According to HSE06 on r2SCAN geometries, an O atom (bonded to 2 Ga and 1 Zn at 1.87 to 1.92 Å) in amorphous Ga-Zn oxide (Ga:Zn = 1:1) (defect-free, quenched sample 2) (remark: such values missed their lab check; a learned potential made the glass) has a quadrupole coupling C_Q of ¹⁷O of 4.53 MHz.
According to LAK on r2SCAN geometries, an O atom (bonded to 1 In, 1 Ga and 1 Zn; 3.53 Å from the defect) at interstitial H (charge +1; as a hydroxyl; nearest metals Zn at 2.4 Å, In at 2.5 Å, In at 2.7 Å, Ga at 3.0 Å and In at 3.0 Å) in amorphous oxide with a metal composition of In:Ga:Zn = 3:1:2 (remark: such values missed their lab check; a learned potential made the glass) has a quadrupole coupling C_Q of ¹⁷O of 4.38 MHz.
At the a collision-limit estimate on CCSD(T)//PBE0-D3(BJ) level, the gas-phase reaction SnCl2(OH)2 → SnCl2(OH) + OH (remark: not checked against measurements) shows a log10 of an upper bound on the high-pressure rate constant in s⁻¹ (200 °C) of -22.1, a log10 of an upper bound on the high-pressure rate constant in s⁻¹ (300 °C) of -15.1 and a log10 of an upper bound on the high-pressure rate constant in s⁻¹ (400 °C) of -10.2.
According to RPBE//rev-vdW-DF2, the reaction SiBr2CH3* → CH3* + SiBr2* on Si/Ti-terminated C54-TiSi2(131) (axes a < b < c) (remark: only an estimate, as no saddle converged; a reactant or product has no intact minimum) has an activation barrier from the adsorbed reactant of 1.41 eV.